Computed values

## 4H-SiC in P63mc, Te on C's site, 4H polytype, quasi-cubic (k) C site, charge +2
GGA-PBEsol results
remark: from a small supercell, whose images affect the defect strongly
distance from Te to Si (the 3 nearest Si): 2.34 Å
stretching force constant between Te and Si (the 3 nearest Si): 15.2 eV/Å²
distance from Te to Si (the 4th nearest Si): 2.37 Å
stretching force constant between Te and Si (the 4th nearest Si): 12.1 eV/Å²

## Ru in P6₃/mmc, hop of a single Cu impurity into an adjacent Ru vacancy, 2.7 Å jump with fractional vector 1, 1, 0
LAK + a wind-force scattering model results
remark: the same calculation in r2SCAN missed its lab check; the calculated sign isn't robust; its sign is often wrong in transition metals
electron-wind coefficient K, the wind's effective charge times the resistivity (negative if pushed along the electron flow) (current along the jump): 4 μΩ cm

## free pair of neutral argon and thallium atoms, lowest electronic state found
scalar-relativistic r2SCAN results
highest occupied orbital energy (2.2 Å apart): -2.59 eV
highest occupied orbital energy (2.4 Å apart): -2.65 eV
highest occupied orbital energy (2.6 Å apart): -2.70 eV
highest occupied orbital energy (2.8 Å apart): -2.75 eV
highest occupied orbital energy (3 Å apart): -2.79 eV
highest occupied orbital energy (3.25 Å apart): -2.83 eV

## hydroxylated α-Al₂O₃(0001) termination with 15.3 μ-OH/nm², C atom (in C6H17HfN2O; bonded to 3 H and N; one of 2 alike) of the adsorbed product of the step O-Hf(NEtMe)3* + H2O → O-Hf(NEtMe)2(OH)* + HNEtMe (earlier: Hf(NEtMe)4 binds at O-H and loses NEtMe as HNEtMe), coverage 0.73 per nm²
PBEsol ΔSCF on r2SCAN+rVV10 geometries results
remark: its lab check passed, but had no case like this; the product may have lower forms
core-level C 1s binding energy (from the vacuum level of the adsorbate-free surface, calibrated to one measured line): 289.46 eV